First-principles data

SrCdSn2O6 (R3) was studied in r2SCAN, where its isotropic shear modulus μ (Hill approximation) equals 50.51 GPa, its VRH Young's modulus equals 134.6 GPa, its highest Γ-point phonon frequency of the simulation cell equals 632.7 cm⁻¹, its ΔE_mix vs. R-3 CdSnO3 and R-3 SrSnO3 equals -1.251 meV atom⁻¹, its VRH Poisson's ratio equals 0.332 and its isotropic aggregate V_P equals 5.619 km/s.

La2Ag3AuSi4 (C222) (at 4.5 GPa) was studied in PBEsol, where its DOS near E_F (about ±0.2 eV) equals 0.241 states/eV per atom.